Computed values

At the PET-MAD-S 1.6 (machine-learned potential) level, ordered Si0.5Ge2.5P4 (No. 6) shows a lowest optical phonon at the zone centre (negative if imaginary) of -128.8 cm⁻¹.